crystal; space group; theory; formation energy from the elements [eV/atom]
LaNiRuGa2; I-4m2; r²SCAN; -0.5